Calculated properties

DFT-HSE06 predicts that Mg₄Ag₃Al (#123) has a mean atomic volume of 18.6 Å³/atom.

PBEsol+DMFT predicts that MnRuRhSi (#216) has a computed band gap Eg of 0.00 eV.

DFT-PBEsol gives a neutral Si-on-S antisite in AuCu2SiS4 (I-42m) (32-atom cell, from the pure elements) an E_form of 1.62 eV.

MACE-MPA-0 (machine-learned potential) predicts that the PbFCl-type yttrium oxide chloride (100) surface (7.7 Å thick film) has an E_surf of 0.67 J m⁻².